Calculated properties

crystal & symmetry & system & functional & result \\
\hline
(100) Ca$_2$Fe$_2$Ge$_2$C surface & C2/m, No. 12 & a half layer of C termination above Ca & r2SCAN & shift of the outer C atoms toward the vacuum, relative to the slab midplane -0.44 Å \\
AgCuNi2F8 & Cmmm & (001) surface, ending in half a plane of AgF2 over Ni & r2SCAN & shift of the outer F atoms toward the vacuum, relative to the slab midplane -0.23 Å; shift of the outer Ag atoms toward the vacuum, relative to the slab midplane 0.08 Å \\
Ba2Fe2N3 & Cmce & (010) surface, ending in half a plane of N over Ba & r2SCAN & shift of the outer N atoms toward the vacuum, relative to the slab midplane -0.31 Å \\
(11$\bar{1}$) Na$_3$BS$_3$ surface & C2/c, No. 15 & S termination above Na & r2SCAN & shift of the outer S atoms toward the vacuum, relative to the slab midplane 0.01 Å \\